Simulation summary

Y$_{2}$NiAl$_{3}$ (P6$_{3}$/mmc) by DFT-r2SCAN => ρλ along the worst axis 18.2 ×10⁻¹⁶ Ω m²